First-principles data

According to r2SCAN+rVV10, Zn-Ti codoped zincblende AlN with 4.17% and 4.17% of the cations replaced, respectively (stress-free, one quasi-random Al44Zn2Ti2N48 cell) (remark: not checked against measurements) has an energy relative to the wurtzite phase of 55.5 meV per formula unit.

According to PBEsol, rock salt Al0.67Sc0.33N with B on 12.5% of the cation sites (stress-free, one quasi-random Al26Sc16B6N48 cell) (remark: the same calculation in r2SCAN+rVV10 missed its lab check) has an energy relative to the wurtzite phase of 73.7 meV per formula unit.

According to LDA, zb-ZnO:Cd with Cd on 8.33% of cation sites (stress-free, one quasi-random Zn44Cd4O48 cell) (remark: not checked against measurements) has an energy relative to the wurtzite phase of 13.1 meV per formula unit.

According to PBEsol, boron-doped Ga₀.₇₅Sc₀.₂₅N, hexagonal BN-like polymorph with planarity enforced, 2.08% cation-site doping (stress-free, one quasi-random Ga35Sc12BN48 cell) (remark: not checked against measurements) has an energy relative to the wurtzite phase of 244.8 meV per formula unit.

At the PBEsol level, magnesium-doped ZnO, hexagonal BN-like polymorph with planarity enforced, 66.7% cation-site doping (stress-free, one quasi-random Mg32Zn16O48 cell) (remark: not checked against measurements) shows an energy relative to the wurtzite phase of -20.2 meV per formula unit.

According to HSE06 on r2SCAN+rVV10 geometries, rock salt Al0.67Sc0.33N with Mg on 2.08% of the cation sites and Hf on 2.08% of the cation sites (stress-free, one quasi-random Al30Sc16HfMgN48 cell) (remark: the same calculation in r2SCAN+rVV10 missed its lab check) has an energy relative to the wurtzite phase of 99.3 meV per formula unit.

At the PBEsol level, (Mg, O)-codoped rock-salt Al₀.₆₇Sc₀.₃₃N with 4.17% of the cations replaced by Mg and 4.17% of the anions by O (stress-free, one quasi-random Al30Sc16Mg2N46O2 cell) (remark: the same calculation in r2SCAN+rVV10 missed its lab check) shows an energy relative to the wurtzite phase of 23.1 meV per formula unit.

According to PBEsol, Y-doped rocksalt Al₀.₈₃Sc₀.₁₇N with 8.33% of the cation sites substituted (stress-free, one quasi-random Al36Sc8Y4N48 cell) (remark: the same calculation in r2SCAN+rVV10 missed its lab check) has an energy relative to the wurtzite phase of 142.5 meV per formula unit.